DFT results

Cu$_2$GeSe$_2$Te (Imm2, no. 44) was studied in r2SCAN+SOC, where its volume equals 23.2 Å³ per atom.
Within PET-MAD-S 1.6 (machine-learned potential), MgCd3Te4 (R3m) is found to have a volume of 34.8 Å³ per atom.